zinc-blende CdTe in F-43m, -2% biaxial strain in the (001) plane | HSE06@PBE | theoretical lowest direct band-gap energy E_dir 1.443 eV; vs observed: unstrained CdTe (cubic, F-43m): band gap = 1.45 eV
SnAgPd2 in P-6m2 | DFT-r2SCAN | formation enthalpy -0.18 eV atom⁻¹
CaF2 in Fm-3m, +4.5% biaxial strain in the (001) plane | DFT-PBEsol | strain energy per atom 27.31 meV per atom | average of the two in-plane principal stresses (tension taken as positive) 7.326 GPa
IrCuAl2 in P-6m2 | DFT-r2SCAN (remark: doubtful: it includes the strain energy of another functional's geometry) | formation enthalpy -0.39 eV atom⁻¹
WVC in Pmn21 | revPBE | mean density of states in a window of roughly ±0.2 eV centred on EF 0.509 states/eV per atom
Ti2CN in P-6m2 | vdW-DF2 | formation enthalpy -1.39 eV atom⁻¹
WVCS in R3m | DFT-PBE | cell volume per atom 12.4 Å3/atom
LaBi2O4Cl in P4/mmm | optB88-vdW (remark: doubtful: the cell isn't fully relaxed) | cell volume per atom 18.6 Å3/atom